First-principles data

| Crystal | Space group | Method | Result |
|---|---|---|---|
| LaNi₂Sn₂ | P4/nmm, tetragonal | DFT-r2SCAN | interband ε2 (0.5 eV) 55; interband ε2 (0.75 eV) 30; interband ε2 (1 eV) 23; interband ε2 (1.25 eV) 16; interband ε2 (1.5 eV) 15; interband ε2 (2 eV) 13 |
| Hf₂Ni₂Sn | Cmmm, orthorhombic | DFT-r2SCAN | interband ε2 (0.5 eV) 44; interband ε2 (0.75 eV) 35; interband ε2 (1 eV) 35; interband ε2 (1.25 eV) 22; interband ε2 (1.5 eV) 15; interband ε2 (2 eV) 14 |
| Y3Pt2AgIn3 | P-62m | DFT-r2SCAN | interband ε2 (3 eV) 14; interband ε2 (5 eV) 6.3 |
| Hf₂ZrGaN | Cmcm, orthorhombic | DFT-r2SCAN | interband ε2 (0.5 eV) 34; interband ε2 (0.75 eV) 23; interband ε2 (1 eV) 20; interband ε2 (1.25 eV) 14; interband ε2 (1.5 eV) 15; interband ε2 (2 eV) 17 |
| Zn₅Al₂ | P4/mbm, tetragonal | DFT-r2SCAN | interband ε2 (3 eV) 9.3; interband ε2 (5 eV) 1.9 |
| La2PtZn4Ga3 | P-4m2 | DFT-r2SCAN | interband ε2 (0.5 eV) 79; interband ε2 (0.75 eV) 46; interband ε2 (1 eV) 32; interband ε2 (1.25 eV) 28; interband ε2 (1.5 eV) 25; interband ε2 (2 eV) 22 |
| BaCu2 | I41/amd | DFT-r2SCAN | interband ε2 (0.5 eV) 48; interband ε2 (0.75 eV) 32; interband ε2 (1 eV) 28; interband ε2 (1.25 eV) 22; interband ε2 (1.5 eV) 25; interband ε2 (2 eV) 13 |
| Ir₂NbSi | Cmcm, orthorhombic | DFT-r2SCAN | interband ε2 (3 eV) 24; interband ε2 (5 eV) 10 |
| Sc₆Ag₅Zn | Cmmm, orthorhombic | DFT-r2SCAN | interband ε2 (0.5 eV) 64; interband ε2 (0.75 eV) 20; interband ε2 (1 eV) 9.2; interband ε2 (1.25 eV) 10; interband ε2 (1.5 eV) 8.7; interband ε2 (2 eV) 7.1 |
| Ni₂Rh₄IrPt | P4/mmm, tetragonal | DFT-r2SCAN | interband ε2 (3 eV) 15; interband ε2 (5 eV) 5.2 |
| La₆Ir₃Au₂ | C2/m, monoclinic | DFT-r2SCAN | interband ε2 (3 eV) 12; interband ε2 (5 eV) 6.8 |
| Pd₃Pt₃Cu₂ | Pmmm, orthorhombic | DFT-r2SCAN | interband ε2 (3 eV) 9.4; interband ε2 (5 eV) 4.2 |
| La5PdZn4 | P4/mmm | DFT-r2SCAN | interband ε2 (3 eV) 8.5; interband ε2 (5 eV) 8.3 |
| Sr5In9 | R-3m | DFT-r2SCAN | interband ε2 (3 eV) 11; interband ε2 (5 eV) 4.0 |
| CaYAu₃ | Cmcm, orthorhombic | DFT-r2SCAN | interband ε2 (3 eV) 5.9; interband ε2 (5 eV) 6.1 |
| ZnIn2Bi | P4/mmm | r²SCAN+rVV10 | interband ε2 (0.5 eV) 58; interband ε2 (0.75 eV) 89; interband ε2 (1 eV) 102; interband ε2 (1.25 eV) 77; interband ε2 (1.5 eV) 45; interband ε2 (2 eV) 21 |
| BaPtZnGe₂ | I4̄m2, tetragonal | DFT-r2SCAN | interband ε2 (0.5 eV) 48; interband ε2 (0.75 eV) 30; interband ε2 (1 eV) 14; interband ε2 (1.25 eV) 9.2; interband ε2 (1.5 eV) 10; interband ε2 (2 eV) 22 |
| Mg₂Sn₃ | Imma, orthorhombic | DFT-r2SCAN | interband ε2 (3 eV) 10; interband ε2 (5 eV) 3.2 |
| Zr₃Pd₄ | R3̄, rhombohedral | DFT-r2SCAN | interband ε2 (3 eV) 14; interband ε2 (5 eV) 11 |
| Nb₂Cr₃Si | P6₃/mmc, hexagonal | DFT-r2SCAN | interband ε2 (0.5 eV) 91; interband ε2 (0.75 eV) 56; interband ε2 (1 eV) 49; interband ε2 (1.25 eV) 56; interband ε2 (1.5 eV) 46; interband ε2 (2 eV) 35 |
| Sc₃Au₁₁ | Immm, orthorhombic | DFT-r2SCAN | interband ε2 (0.5 eV) 102; interband ε2 (0.75 eV) 67; interband ε2 (1 eV) 37; interband ε2 (1.25 eV) 24; interband ε2 (1.5 eV) 17; interband ε2 (2 eV) 12 |
| NbFe₄Ir | F4̄3m, cubic | DFT-r2SCAN | interband ε2 (3 eV) 16; interband ε2 (5 eV) 11 |
| MgHf6Zr | Amm2 | DFT-r2SCAN | interband ε2 (3 eV) 18; interband ε2 (5 eV) 5.4 |
| TiNi10B3 | Fm-3m | DFT-r2SCAN | interband ε2 (0.5 eV) 83; interband ε2 (0.75 eV) 78; interband ε2 (1 eV) 45; interband ε2 (1.25 eV) 29; interband ε2 (1.5 eV) 32; interband ε2 (2 eV) 26 |
| ZnAs₄ | P2₁/c, monoclinic | DFT-r2SCAN | interband ε2 (3 eV) 18; interband ε2 (5 eV) 14 |
| Hg₂USe₂ | C2/m, monoclinic | r²SCAN+rVV10 | interband ε2 (0.5 eV) 6.9; interband ε2 (0.75 eV) 6.5; interband ε2 (1 eV) 5.9; interband ε2 (1.25 eV) 4.6; interband ε2 (1.5 eV) 4.9; interband ε2 (2 eV) 8.1 |
| VFe₂Ni | P4/mmm, tetragonal | DFT-r2SCAN | interband ε2 (3 eV) 23; interband ε2 (5 eV) 7.1 |
| LaNi₂B | P6₂22, hexagonal | DFT-r2SCAN | interband ε2 (3 eV) 13; interband ε2 (5 eV) 7.0 |
| Cu₆AlSn | Pmm2, orthorhombic | DFT-r2SCAN | interband ε2 (0.5 eV) 66; interband ε2 (0.75 eV) 21; interband ε2 (1 eV) 8.8; interband ε2 (1.25 eV) 4.9; interband ε2 (1.5 eV) 3.4; interband ε2 (2 eV) 3.4 |
| ZrAsP | P4/nmm | DFT-r2SCAN | interband ε2 (3 eV) 16; interband ε2 (5 eV) 15 |
| Mg₃Au | P6₃/mmc, hexagonal | DFT-r2SCAN | interband ε2 (3 eV) 10; interband ε2 (5 eV) 2.5 |
| La2Pd6AlB | R-3m | DFT-r2SCAN | interband ε2 (0.5 eV) 50; interband ε2 (0.75 eV) 49; interband ε2 (1 eV) 38; interband ε2 (1.25 eV) 24; interband ε2 (1.5 eV) 18; interband ε2 (2 eV) 15 |